First-principles data

Compound, Symmetry, Method, Elastic constant C33 [GPa], Elastic constant C44 [GPa], Poisson's ratio (Hill average), Longitudinal speed of sound in a polycrystal [km/s], Transverse speed of sound in a polycrystal [km/s], Elastic Debye temperature [K]
SrThBr₆, #148, DFT (PBEsol), 18.65, 8.88, 0.269, 2.017, 1.133, 113.1
Au3Ag2Sn, R32, HSE06 hybrid DFT, 163.4, 33.15, 0.394, 3.216, 1.346, 171.8
Mg₂LaAs₂, #164, r2SCAN meta-GGA, 112.3, 52.83, 0.241, 5.126, 2.995, 342.5
Hf₄PdAl, #97, DFT (PBEsol), 175.6, 31.34, 0.414, 3.657, 1.400, 176.2
Ta₂WMoC₄, #156, DFT (PBEsol), 777.5, 199.0, 0.266, 6.729, 3.801, 568.8
K₂Li₂SeTe, #99, HISS, 36.49, 12.81, 0.241, 3.764, 2.199, 241.6
Ta₂NbN₃, #194, DFT (PBEsol), 831.8, 288.7, 0.243, 6.970, 4.058, 610.0
ordered Ba₀.₇₅Ca₀.₂₅S, #123, DFT (PBEsol), 108.9, 19.72, 0.261, 4.579, 2.605, 278.3
CaGeIn₄O₈, #160, DFT (PBEsol), 143.8, 26.51, 0.349, 5.156, 2.481, 346.3
SrPbCu₂O₂Te₂, #156, rVV10, 66.53, 16.11, 0.407, 3.239, 1.282, 151.9
Cs₂CdZrO₄, #82, DFT-LDA, 42.48, 15.66, 0.375, 3.505, 1.568, 192.3
RuNi₂Ge₄, #166, DFT (PBEsol), 270.1, 88.01, 0.338, 5.184, 2.566, 349.4